Calculated properties

According to r2SCAN+rVV10, titanium tantalum niobium tellurium oxide glass (Ti0.48Ta0.25Nb0.07Te0.2O2.16) (remark: a learned potential made the glass) has a harmonic heat capacity (100 K) of 0.177 J/(g K), a harmonic heat capacity (150 K) of 0.267 J/(g K), a harmonic heat capacity (200 K) of 0.338 J/(g K), a harmonic heat capacity (250 K) of 0.392 J/(g K), a harmonic heat capacity (300 K) of 0.432 J/(g K) and a harmonic heat capacity (400 K) of 0.484 J/(g K).